Simulation summary

We ran DFT (LDA) on Ga3AlO6 (Cm) (-1.5% isotropic strain within the (010) plane) (remark: doubtful) and found that its reciprocal of the direction-averaged inverse hole effective mass is 0.873 m_0.
We ran GW (G0W0@PBE) on smithsonite (ZnCO3) (R-3c) and found that its computed direct band gap is 7.213 eV.
We ran DFT (LDA) on BiSbSe2Te (R3m) (biaxially strained by +2.4% in the (0001) plane, cell otherwise fixed) and found that its strain energy is 11.50 meV atom⁻¹ and its ⟨σ_∥⟩ (tension positive) is 2.587 GPa.
We ran DFT (PBEsol) on Cd3SSe2 (Imm2) and found that its mass per unit volume is 5.396 g/cm^3, its mean nearest-neighbour distance is 2.564 Å, its cell parameter a is 4.246 Å, its b lattice parameter is 12.74 Å, its unit-cell parameter c is 5.999 Å and its average nearest-neighbor distance at the 4-coordinate Cd site is 2.600 Å.